Calculated properties

LAK on r2SCAN geometries predicts that an O atom (bonded to 3 Ga; 2.98 Å from the defect) at interstitial H (charge +1; as a hydroxyl; nearest metals Ga at 2.5 Å, Ga at 2.6 Å, Ga at 2.9 Å, Ga at 3.0 Å and Ga at 3.3 Å) in amorphous Ga2O3 (remark: such values missed their lab check; a learned potential made the glass) has a ¹⁷O quadrupole coupling constant (C_Q) of 4.90 MHz.